Simulation summary

At the TASK level, an O vacancy with added H near the interface of amorphous Al2O3 on amorphous InGaZn4O7 (1.9 Å into the amorphous Al2O3 from interface 1) (remark: one site in one model; the passivant doesn't stay bonded at the defect; the same calculation in HSE06 missed its lab check) shows an E(+3/+1) − E_V, with E_V of amorphous InGaZn4O7 of 1.79 eV. According to HSE06 on r2SCAN+rVV10 geometries, a freestanding ZrO2 membrane with (100) faces and 8 cation layers, derived from the tetragonal P42/nmc polymorph (orientation given for a 3.6 × 3.6 × 5.2 Å bulk cell, each surface with 1 NH in place of 1 O per 37 Å²) (remark: not checked against measurements; it may have no barrier to the lower form; sensitive to the arrangement of H; only metastable; the k-mesh can miss a band edge) has a two-surface average ionization energy (IE) of 6.46 eV, an E_ea averaged over the two sides of 1.58 eV and a computed energy band gap (counting any surface states) of 4.88 eV. At the rev-vdW-DF2 level, adsorbed H2 on Mo(111) (remark: this method missed its lab check) shows an adsorption energy (negative values indicate binding) of -0.22 eV. At the a collision-limit estimate on CCSD(T)//PBE0-D3(BJ) level, the gas-phase reaction SbH2Br → SbH2 + Br (remark: not checked against measurements) shows an upper bound on log10(k∞/s⁻¹) at 200 °C of -12.6, an upper bound on log10(k∞/s⁻¹) at 300 °C of -7.7 and an upper bound on log10(k∞/s⁻¹) at 400 °C of -4.2. At the transition-state theory on rev-vdW-DF2//r2SCAN+rVV10 level, (cyclopentadienyl)tris(dimethylamido)hafnium adsorbed on a full inhibitor layer of 1,3-dimethylimidazol-2-ylidene (bound by IMe → C5H7N2* + ½ H2; 3.4 per nm²), less one molecule per cell, on clean W(110) (at a gas pressure of 10 Pa, in a 1.48 nm² simulation cell) (remark: not checked against measurements; its electronic state is in doubt; with estimated vibrations) shows a common logarithm of the fraction of sites occupied by the intact molecule at equilibrium at 250 °C, disregarding reactions of -8.2. According to rev-vdW-DF2, the loss of one Cl atom from adsorbed Al(CH2CHCH2)Cl2 to the Al/Co-terminated CoAl(110) surface, leaving Al(CH2CHCH2)Cl* and Cl* (remark: this method missed its lab check) has an activation energy from the adsorbed reactant of 0.13 eV and an E_TS relative to the gas-phase reactant of -2.87 eV. At the transition-state theory on ωB97M-V//r2SCAN+rVV10 level, the reaction OH* + imidazole → N2C3H3* + H2O on amorphous SiO2 with 4.1 OH per nm² (1.45 nm² cell, gas at 10 Pa) (remark: r2SCAN+rVV10 missed its lab check on sticking probabilities; one patch of a glass that a learned potential made; the adsorbed and transition states count from slightly different forms of the surface; the reference surface relaxed to a lower form; the slab has a lower form) shows a base-10 logarithm of the per-site net rate in s⁻¹ at 150 °C, assuming no competing reactions of -13.3, a base-10 logarithm of the per-site net rate in s⁻¹ at 250 °C, assuming no competing reactions of -9.8, a base-10 logarithm of the per-site net rate in s⁻¹ at 350 °C, assuming no competing reactions of -8.4 and a base-10 logarithm of the per-site net rate in s⁻¹ at 450 °C, assuming no competing reactions of -7.4. At the HSE06 on r2SCAN geometries level, an O atom (bonded to 1 In, 1 Ga and 1 Zn; 2.98 Å from the defect) at an O vacancy holding one H (charge -1; as H on metal; the missing O was bonded to 2 In and 1 Zn; nearest metals Zn at 1.4 Å, Ga at 1.5 Å, In at 2.4 Å, Zn at 2.9 Å and Zn at 3.5 Å) in a-InGaZnO4 cooled at a rate of 3 × 10¹² K/s (remark: such values missed their lab check; a learned potential made the glass; metals trap two of the electrons, and in HSE06 such forms are almost never as stable as charge +1) shows a ¹⁷O NMR quadrupolar coupling parameter C_Q of 4.29 MHz. At the PBE0-D3(BJ)//ωB97X-D3(BJ) level, the gas-phase DEA reaction SiHF2Cl + e⁻ → SiHF2⁻ + Cl (remark: not checked against measurements) shows a thermochemical onset at 0 K of 3.28 eV. At the PBEsol level, a free-standing 1.72 nm diameter [110] nanowire of Pt (space group Fm-3m) (43 atoms per repeat, 300 K, current along the wire) (remark: not checked against measurements; the k-mesh may miscount a channel) shows a ballistic electrical conductance for a chemical potential shift of -0.2 eV of 40.5 G₀, a ballistic electrical conductance for a chemical potential shift of -0.1 eV of 43.4 G₀, a ballistic electrical conductance for a chemical potential shift of +0.1 eV of 40.0 G₀ and a ballistic electrical conductance for a chemical potential shift of +0.2 eV of 35.7 G₀. According to DD-PBE0 on HSE06 geometries, the nitrogen–magnesium complex (N_O–Mg_Hf) in monoclinic hafnia (space group P21/c) (charge +2, spin 1/2, on the O site with 3 Hf at a mean 2.08 Å, about C1 symmetry, nucleus: Hf with 7 O at 2.07 to 2.26 Å, 3.31 Å from the atom with the most spin) has a Voronoi spin population of the atom of 0.009 electrons. At the transition-state theory with Eckart tunneling on PBE0-D3(BJ)//ωB97X-D3(BJ) level, the exchange reaction MoOCl3(g) + SiH(CH3)3(g) → MoH(O)Cl2(g) + SiCl(CH3)3(g) (remark: not checked against measurements) shows a log10 k at 100 °C (high-pressure limit, k in cm³ molecule⁻¹ s⁻¹) of -17.7, a log10 k at 200 °C (high-pressure limit, k in cm³ molecule⁻¹ s⁻¹) of -17.3, a log10 k at 300 °C (high-pressure limit, k in cm³ molecule⁻¹ s⁻¹) of -17.0 and a log10 k at 400 °C (high-pressure limit, k in cm³ molecule⁻¹ s⁻¹) of -16.7.